Calculated properties

We ran harmonic transition-state theory on optB88-vdW//rev-vdW-DF2 on HCOO* → HCO* + O* on Ru(0001) (remark: the same calculation in rev-vdW-DF2 missed its lab check on barriers) and found that its log10(kf/s⁻¹) at 200 °C is 2.8, its log10(kf/s⁻¹) at 300 °C is 4.5, its log10(kf/s⁻¹) at 400 °C is 5.7 and its log10 of the backward rate constant in site⁻¹ s⁻¹ at 300 °C and unit coverages is 3.4.

When the dissociation of adsorbed cyclo[CH(O)CHCHCHCH] into adsorbed Cp and O on Mo(110) is calculated with harmonic transition-state theory on r2SCAN+rVV10//rev-vdW-DF2 (remark: the same calculation in rev-vdW-DF2 missed its lab check on barriers), the log10(kf/s⁻¹) at 200 °C is 11.1, the log10(kf/s⁻¹) at 300 °C is 11.5, the log10(kf/s⁻¹) at 400 °C is 11.8 and the log10 of the backward rate constant in site⁻¹ s⁻¹ at 300 °C and unit coverages is -4.4.